Simulation summary

| compound | space group | system | theory | largest local d moment surviving at long times in the paramagnet [Bohr magnetons] | largest instantaneous d-electron local moment [Bohr magnetons] |
|---|---|---|---|---|---|
| iron monoboride (FeB) | No. 63 | Mn atom occupying a Fe lattice site (Mn_Fe), 1/12 substitution | PBEsol+DMFT | 1.509 | 2.301 |